compound & system & theory & remark & minimum bond distance r_min(Si–N) [Å] & largest bond length d(Si–N) [Å] & bond length between surface Si and adsorbate Cl [Å] \\
\hline
clean β-Si3N4(10-10) slab & surface Si atom (bonded to 3 N, and to Cl of the adsorbate; 0.3 Å above the adsorbate-free surface's top heavy atom) beside intact adsorbed SiH2Cl2, θ = 0.76 nm⁻² & r2SCAN+rVV10 & at best metastable, as a reacted form is lower & 1.65 & 1.69 & 2.26 \\